First-principles data

Task: estimate the DFT-HSE06 result for ZrSi₂(010)/Si(001) interface with Ga substituted for Si (1.69×10¹⁴ per cm²) (remark: the contact is strongly strained; a lone dopant may differ; an idealized interface; the same calculation in r2SCAN failed its lab check).
Answer: ΔE vs. main interface site (Si site, Si interior) 1.10 eV, energy for Si-site substitution in the third atomic layer of Si with respect to the main interfacial site 0.42 eV, relative energy (Si site in the 2nd atomic layer of ZrSi₂ vs. main interface site) 0.00 eV, energy difference (Si site in the 3rd atomic plane of ZrSi₂ minus main interface site) 0.03 eV and substitutional impurity energy on the silicon site in the bulk region of ZrSi₂, referenced to the principal interface site -0.14 eV

Q: What does DFT-r2SCAN give for NiSi(212)/Si(001) interface with Ge substituted for Si (1.69×10¹⁴ per cm²) (remark: the contact is strongly strained; an idealized interface; this method failed its lab check)?
A: The ΔE vs. main interface site (Si site, Si interior) is 0.05 eV, the energy change on moving the dopant from the main interface site to the Si lattice site in the seventh atomic layer on the Si side is 0.04 eV, the energy for Si-site substitution in the third atomic layer of Si with respect to the main interfacial site is 0.00 eV, the E_rel (substitutional, Si atomic layer 2, main interface site = 0) is 0.01 eV, the energy on the substitutional site in the first atomic layer of Si relative to the main interface site is 0.06 eV and the substitutional impurity energy on the silicon site in the bulk region of NiSi, referenced to the principal interface site is 0.46 eV.

Task: estimate the DFT-HSE06 result for P in place of Si at the interface of C54-TiSi2(111) on Si(001) (1.12×10¹⁴ per cm²) (remark: an idealized interface; the same calculation in r2SCAN failed its lab check).
Answer: ΔE vs. main interface site (Si site, Si interior) 1.18 eV, energy for Si-site substitution in the third atomic layer of Si with respect to the main interfacial site 0.58 eV, energy change on moving the impurity from the main interface site to a substitutional Si site in the second atomic plane of C54-TiSi₂ 0.00 eV, relative energy of the substitutional impurity on the Si site in the third atomic layer of C54-TiSi₂, referenced to the main interface site 0.13 eV and energy difference between X_Si in bulk TiSi₂ (C54) and the impurity at the main interface site (bulk minus interface) 0.28 eV

Task: estimate the DFT-r2SCAN result for NiGe(101)/Ge(111) interface with Se substituted for Ge (1.79×10¹⁴ per cm²) (remark: an idealized interface; this method failed its lab check).
Answer: ΔE vs. main interface site (Ge site, Ge interior) 2.64 eV, relative energy ΔE (Ge site, Ge atomic layer 6, main interface site = 0) 2.52 eV, energy for Ge-site substitution in the third atomic layer of Ge with respect to the main interfacial site 2.03 eV, energy on the substitutional site in the first atomic layer of Ge relative to the main interface site 1.59 eV, site preference energy for Ge substitution in the interface, measured from the main interface site 0.48 eV and relative energy E_rel at the germanium site in the 1st atomic plane of NiGe (main interface site taken as zero) 0.00 eV

Task: estimate the DFT-r2SCAN result for Te replacing Ge or Si at the interface of SiO₂ grown on Si₀.₇₅Ge₀.₂₅(001) (1.66×10¹⁴ per cm²) (remark: another sort of site lies lower; energies inside the oxide are probably several eV too high; a lone dopant may differ; an idealized interface; this method failed its lab check).
Answer: substitutional impurity energy on the germanium site in the bulk region of Si₀.₇₅Ge₀.₂₅, referenced to the principal interface site 0.58 eV, substitutional impurity energy on the silicon site in the bulk region of Si₀.₇₅Ge₀.₂₅, referenced to the principal interface site 0.57 eV, relative energy (Si-site substitution in the 6th Si₀.₇₅Ge₀.₂₅ atomic layer vs. main interfacial site) 0.53 eV, energy difference (Si site in the 3rd atomic plane of Si₀.₇₅Ge₀.₂₅ minus main interface site) 0.15 eV, energy difference (Ge site in the 3rd atomic plane of Si₀.₇₅Ge₀.₂₅ minus main interface site) 0.00 eV and relative energy (Si site in the 2nd atomic layer of Si₀.₇₅Ge₀.₂₅ vs. main interface site) 0.41 eV

Task: estimate the DFT-r2SCAN result for lead occupying Ge or Si lattice sites at the interface of germanium on (001)-oriented silicon (1.69×10¹⁴ per cm²).
Answer: ΔE vs. main interface site (Si site, Si interior) 0.08 eV, relative energy ΔE (Si site, Si atomic layer 6, main interface site = 0) 0.08 eV, energy for Si-site substitution in the third atomic layer of Si with respect to the main interfacial site 0.07 eV, energy on the substitutional site in the first atomic layer of Si relative to the main interface site 0.03 eV, energy on the substitutional site in the first atomic layer of Ge relative to the main interface site 0.07 eV and E_rel (substitutional, Ge atomic layer 2, main interface site = 0) 0.00 eV

Task: estimate the DFT-HSE06 result for substitutional Se on the Si site at the C54-TiSi₂(010)/Si(001) interface (1.35×10¹⁴ per cm²) (remark: the contact is strongly strained; an idealized interface; the same calculation in r2SCAN failed its lab check).
Answer: ΔE vs. main interface site (Si site, Si interior) 2.38 eV, energy for Si-site substitution in the third atomic layer of Si with respect to the main interfacial site 0.26 eV, energy on the substitutional site in the first atomic layer of Si relative to the main interface site 0.02 eV, energy change on moving the impurity from the main interface site to a substitutional Si site in the second atomic plane of C54-TiSi₂ 0.00 eV and energy difference between X_Si in bulk TiSi₂ (C54) and the impurity at the main interface site (bulk minus interface) 0.71 eV

Task: estimate the DFT-r2SCAN result for Pt in place of Ti at the interface of C49-TiSi2(131) on Si(111) (1.3×10¹⁴ per cm²) (remark: another sort of site lies lower; an idealized interface; this method failed its lab check).
Answer: ΔE vs. main interface site (Si site, Si interior) 1.55 eV, energy on the substitutional site in the first atomic layer of Si relative to the main interface site -0.84 eV, ΔE (Ti-substitutional, 1st atomic layer of C49-TiSi₂, vs. main interface site) 0.00 eV, energy difference between X_Si in bulk C49-TiSi₂ and the impurity at the main interface site (bulk minus interface) 0.60 eV and energy difference between X_Ti in bulk C49-TiSi₂ and the impurity at the main interface site (bulk minus interface) 2.33 eV

Q: What does DFT-HSE06 give for Mn substituting for Al, Ga or In at the In₀.₅Al₀.₅P/In₀.₅Ga₀.₅P(001) interface (1.55×10¹⁴ per cm²)?
A: The substitutional impurity energy on the gallium site in the bulk region of In₀.₅Ga₀.₅P, referenced to the principal interface site is -0.01 eV, the energy with respect to the main interfacial site when substituting for gallium in the fourth atomic layer of In₀.₅Ga₀.₅P is 0.00 eV, the relative energy (Ga site in the 2nd atomic layer of In₀.₅Ga₀.₅P vs. main interface site) is 0.01 eV and the substitutional impurity energy on the aluminum site in the bulk region of In₀.₅Al₀.₅P, referenced to the principal interface site is 0.08 eV.

Q: What does DFT-r2SCAN give for Bi_Ge or Bi_Si at the Si₀.₅Ge₀.₅/Si(110) interface (1.19×10¹⁴ per cm²) (remark: the alloy is an ordered stand-in)?
A: The relative energy (Ge site in the 2nd atomic layer of Si₀.₅Ge₀.₅ vs. main interface site) is 0.01 eV, the substitutional impurity energy on the silicon site in the bulk region of Si₀.₅Ge₀.₅, referenced to the principal interface site is 0.05 eV and the substitutional impurity energy on the germanium site in the bulk region of Si₀.₅Ge₀.₅, referenced to the principal interface site is 0.02 eV.

Task: estimate the DFT-r2SCAN result for Zn replacing Ga or In at the interface of In₀.₂₅Ga₀.₇₅N grown on GaN(0001) (2.85×10¹⁴ per cm²).
Answer: substitutional impurity energy on the gallium site in the bulk region of GaN, referenced to the principal interface site 0.09 eV, ΔE vs. main interface site (replacing Ga, GaN atomic layer 5) 0.09 eV, energy difference (Ga site in the 3rd atomic plane of GaN minus main interface site) 0.07 eV, relative energy E_rel at the gallium site in the 1st atomic plane of GaN (main interface site taken as zero) 0.02 eV, relative energy (In site in the 2nd atomic layer of In₀.₂₅Ga₀.₇₅N vs. main interface site) 0.03 eV and relative energy (Ga site in the 2nd atomic layer of In₀.₂₅Ga₀.₇₅N vs. main interface site) 0.00 eV

Q: What does DFT-r2SCAN give for Y substituting for Ni at the NiSi(101)/Si(111) interface (1.95×10¹⁴ per cm²) (remark: another sort of site lies lower; a lone dopant may differ; an idealized interface; this method failed its lab check)?
A: The interstitial site energy in the bulk-like region of Si, referenced to the main interfacial site is 3.63 eV, the relative energy of the interface interstitial (main interface site as zero) is -0.40 eV, the relative energy (Ni site in the 2nd atomic layer of NiSi vs. main interface site) is 0.00 eV, the substitutional impurity energy on the nickel site in the bulk region of NiSi, referenced to the principal interface site is 2.77 eV and the substitutional impurity energy on the silicon site in the bulk region of NiSi, referenced to the principal interface site is 1.73 eV.

Task: estimate the DFT-r2SCAN result for substitutional Ga at the SiO₂/Si(111) interface, Si site, graded interface model (1.95×10¹⁴ per cm²) (remark: energies inside the insulator are largely the cost of charging the slab; an idealized interface; this method failed its lab check).
Answer: interstitial site energy in the bulk-like region of SiO₂, referenced to the main interfacial site 1.77 eV

Q: What does DFT-r2SCAN give for SiO₂/Si(110) abrupt interface with P substituted for Si (1.59×10¹⁴ per cm²) (remark: a nearly equal site gives another shift; energies inside the oxide are probably several eV too high; an idealized interface; this method failed its lab check)?
A: The ΔE vs. main interface site (Si site, Si interior) is 0.00 eV, the E(Si site, 5th atomic layer of Si) − E(main interface site) is 0.03 eV, the energy for Si-site substitution in the third atomic layer of Si with respect to the main interfacial site is 0.08 eV, the E_rel (substitutional, Si atomic layer 2, main interface site = 0) is 0.00 eV, the energy on the substitutional site in the first atomic layer of Si relative to the main interface site is 0.81 eV and the substitutional impurity energy on the silicon site in the bulk region of SiO₂, referenced to the principal interface site is 4.63 eV.

Q: What does DFT-HSE06 give for interfacial selenium impurity on silicon lattice sites, PtSi(001) on Si(001) (0.84×10¹⁴ per cm²) (remark: an idealized interface; the same calculation in r2SCAN failed its lab check)?
A: The ΔE vs. main interface site (Si site, Si interior) is 2.04 eV, the energy for Si-site substitution in the third atomic layer of Si with respect to the main interfacial site is 0.44 eV, the E_rel (substitutional, Si atomic layer 2, main interface site = 0) is -0.03 eV, the energy on the substitutional site in the first atomic layer of Si relative to the main interface site is 0.00 eV, the relative energy of the interface interstitial (main interface site as zero) is -0.12 eV and the substitutional impurity energy on the silicon site in the bulk region of PtSi, referenced to the principal interface site is 2.72 eV.

Q: What does DFT-r2SCAN give for Pt(001) contact on GaAs(001) with Ga replaced by Zn at the interface (1.56×10¹⁴ per cm²) (remark: an idealized interface; this method failed its lab check on Si and Ge)?
A: The substitutional impurity energy on the gallium site in the bulk region of GaAs, referenced to the principal interface site is 0.46 eV, the energy at the Ga site in the seventh atomic layer of GaAs relative to the main interface site is 0.35 eV, the energy difference (Ga site in the 3rd atomic plane of GaAs minus main interface site) is 0.00 eV and the relative energy E_rel at the gallium site in the 1st atomic plane of GaAs (main interface site taken as zero) is 0.21 eV.